We ran optB88-vdW on a sheet of LaYO2I2 (Imma) (2 layers) and found that its ionization potential (IP) is 6.38 eV.

We ran HSE06@PBE on an isolated sheet of CdGeI4 (Pm) (3-layer-thick film) and found that its ionization potential (IP) is 6.24 eV.

When the (100) surface plane of GeSiN2O (P21) (9.7 Å thick film) is calculated with revPBE, the ionization potential (IP) is 6.59 eV.

We ran PBEsol on the (110) surface plane of wakefieldite (yttrium vanadate) (10.1 Å thick film) and found that its ionization potential (IP) is 7.57 eV.

When the (001) surface plane of θ-aluminium oxide (22.0 Å thick film) is calculated with HSE06@PBE, the ionization potential (IP) is 7.91 eV.

When the (001) surface plane of diamond cubic elemental silicon (H-terminated 4.1 Å slab) is calculated with r2SCAN, the ionization potential (IP) is 5.86 eV.

When the (001) surface plane of Na3AsS4 (sodium tetrathioarsenate) (P-421c) (14.4 Å thick film) is calculated with HSE06@PBE, the ionization potential (IP) is 6.67 eV.

We ran PBE on the (110) surface plane of cubic gallium(III) nitride (11.1 Å thick film) and found that its ionization potential (IP) is 5.71 eV. Measurements on GaN (P63mc) find an ionisation energy of 7.5 eV (p-type; sum of electron affinity and band gap).

When a sheet of MoSSe (P-3m1) (2 layers) is calculated with PBE+D3(BJ), the ionization potential (IP) is 4.58 eV.

When the (11-20) surface plane of MgZnO2 (R3m) (4.9 Å thick film) is calculated with LDA, the ionization potential (IP) is 5.88 eV.

We ran HSE06@PBE on the (0001) surface plane of quartz (silicon dioxide) (P3221) (7.4 Å thick film) and found that its ionization potential (IP) is 9.85 eV. As measured, SiO2 (amorphous) has an ionisation energy of 9.4 eV.

We ran PBE on the (11-20) surface of Ga3P2As (P3m1) (7.7 Å film) and found that its ionization potential (IP) is 5.21 eV.

When the (100) surface plane of TlGaSe2 (thallium gallium selenide) (I4/mcm) (7.8 Å thick film) is calculated with PBE, the ionization potential (IP) is 5.65 eV.

When the (100) surface plane of ZrTiO4 (zirconium titanate) (I-4m2) (7.7 Å thick film) is calculated with LDA, the ionization potential (IP) is 7.08 eV.

We ran HSE06 on the (100) surface plane of anti-K2NiF4-type Ca4P2O (4.5 Å thick film) and found that its ionization potential (IP) is 3.35 eV.

We ran HSE06@PBE on the (100) surface plane of matlockite PbFCl (P4/nmm) (8.0 Å thick film) and found that its ionization potential (IP) is 7.31 eV.